low-density a-InGaZnO4 model with ρ = 5.53 g·cm⁻³, Zn atom (neighbours O at 1.89, 1.95, 2.07 and 2.30 Å; H at 1.79 Å; nearest metal Ga at 2.79 Å; 1.79 Å from the defect) at interstitial H (charge 0; as H on metal; nearest metals Zn at 1.8 Å, In at 2.4 Å, Zn at 2.5 Å, In at 2.9 Å and Ga at 3.2 Å)
functional: LAK on r2SCAN geometries
remark: a learned potential made the glass; the isotropic part lacks core polarization; this form is never the stable one in HSE06
a_iso(⁶⁷Zn): -72.6 MHz
zinc-67 principal hyperfine parameter A of smallest magnitude: -60.6 MHz
⁶⁷Zn hyperfine principal value (intermediate in magnitude): -68.0 MHz
⁶⁷Zn hyperfine tensor eigenvalue of greatest magnitude: -89.1 MHz

amorphous indium gallium zinc oxide with an atomic ratio of In:Ga:Zn = 2:1:3, Zn atom (neighbours O at 1.92, 1.94 and 2.00 Å; nearest metal Ga at 2.86 Å; 3.33 Å from the defect) at an O vacancy holding one H (charge 0; as H on metal; the missing O was bonded to 1 In and 3 Zn; nearest metals Zn at 1.9 Å, Zn at 2.2 Å, In at 2.2 Å, Zn at 2.4 Å and Zn at 3.2 Å)
functional: LAK on r2SCAN geometries
remark: not checked against measurements; a learned potential made the glass; it may ionize in a larger cell; the isotropic part lacks core polarization; this form is never the stable one in HSE06
a_iso(⁶⁷Zn): 69.0 MHz
zinc-67 principal hyperfine parameter A of smallest magnitude: 59.0 MHz
⁶⁷Zn hyperfine principal value (intermediate in magnitude): 63.0 MHz
⁶⁷Zn hyperfine tensor eigenvalue of greatest magnitude: 85.0 MHz